WSeTe, neutral W_Te in a sheet, 36-site supercell
functional: DFT (PBE)
net μ_spin per cell: 1.96 μ_B
largest on-site spin moment: 0.860 μ_B